Computed values

monoclinic CaNb2O11P2 (No. 15) by r²SCAN => slope of Eg versus pressure 46.2 meV/GPa, calculated bandgap volume deformation potential αV -4.11 eV, calculated volume deformation potential of the minimum direct band gap -4.05 eV, bulk modulus 88.9 GPa